Calculated properties

orthorhombic RbNa$_2$BO$_3$ [Pmmn], $\mathrm{V_{O}}$, defect at 4f (0.54, 0.25, 0.66), synthesis conditions under which it forms most readily | r2SCAN with HSE06 band edges (remark: further charges may be stable) | ΔE$_f$(q = +2) with the Fermi energy at the VBM -2.98 eV | ΔE$_f$(q = +1) with the Fermi energy at the VBM -1.23 eV | ΔE$_f$(q = 0) with the Fermi energy at the VBM 1.50 eV
monoclinic Ba$_2$(C$_2$O$_4$)$_2$·7H$_2$O [C2/c] | r2SCAN+rVV10 | interlayer binding energy without relaxation of the isolated layer 178.4 meV/Å² | interlayer spacing in the crystal 6.84 angstrom | minimum interlayer atom–atom distance 1.71 angstrom